Simulation summary

When the (100) surface of monoclinic In6Al (C2/m) (5.8 Å thick film) is calculated with PBE, the surface energy is 0.33 J/m².